First-principles data

PtAg2Hg2Cu3 (space group Pmmm) by r2SCAN => volume per atom 15.7 Å^3/atom
Ru5NiAl6 (space group P4/mmm), Mn replacing Ru (MnRu) (site 3 of 3), 1 in every 20 substituted by PBEsol => substitution energy 0.74 eV
germanium ditelluride (GeTe2) (space group I-42d) by LDA => volume per atom 31.0 Å^3/atom
SrCaU2O8 (space group P2/m), N replacing O (NO) (site 2 of 4), 1 in every 16 substituted by PBEsol+SOC => total magnetic moment per cell 0.964 μB, largest atomic spin magnetic moment 0.446 μB, maximum absolute m_orb over all atomic sites 0.086 μB
CaYAuSn (space group F-43m), (110) surface, 5.2 Å thick by r2SCAN => mean nearest-neighbour (NN) spacing 2.958 angstrom, separation of the film's two opposite outermost atomic planes 3.304 angstrom, shortest interatomic distance 2.856 angstrom
HgCd3Te4 (space group Cm) by r2SCAN => hole conductivity effective mass (directional harmonic mean) 0.128 m_0
strontium trisulfide (SrS3) (space group Aea2), Lu replacing Sr (LuSr), 25% Lu doping by r2SCAN => total magnetic moment per cell 1 μB, largest atomic spin magnetic moment 0.247 μB
CdHg3Zn4S8 (space group P3m1), neutral Hg vacancy (site 1 of 3), 48-atom cell by BEEF-vdW (remark: doubtful) => total magnetic moment per cell 0.189 μB, largest atomic spin magnetic moment 0.024 μB
Ir2RhAl3 (space group P4/mmm), neutral Rh vacancy, 24-atom cell, from the pure elements by vdW-DF (remark: doubtful: it includes the strain energy of another functional's geometry) => energy of formation 1.55 eV
ZrAg4 (space group Immm), (001) surface, 21.8 Å thick by SCAN+rVV10 => calculated band gap Eg 0.00 eV
Cr3CN (space group Cmcm) by r2SCAN => unit-cell edge length a 2.770 angstrom, b 9.179 angstrom, unit-cell parameter c 6.828 angstrom, crystallographic density Dx 6.964 g/cm^3, mean nearest-neighbour (NN) spacing 1.960 angstrom, shortest interatomic distance 1.928 angstrom
SrBi2HfSO5 (space group P1) by BEEF-vdW (remark: doubtful: it includes the strain energy of another functional's geometry) => energy of mixing ΔE_mix (reference states: SrBi2HfO6 and SrBi2HfS6, both in space group R3) -10.32 meV atom⁻¹
Bi5S7 (space group C2/m), neutral S-site vacancy (VS) (site 3 of 4), 36-atom supercell by LDA => D(E) averaged from about 0.4 eV below to about 0.4 eV above EF 0.223 states/eV per atom
Cu4Al3 (space group R3m) by EAM (force field) => lowest zone-centre optic mode frequency (negative when imaginary) 59.12 1/cm
Ti2NiAs (space group P21/m), (001) surface, 13.1 Å thick by PBEsol+DMFT => calculated band gap Eg 0.00 eV
BaAgCrTe3 (space group P21/m), (001) surface, 9.5 Å film by HISS => largest atomic spin magnetic moment 3.716 μB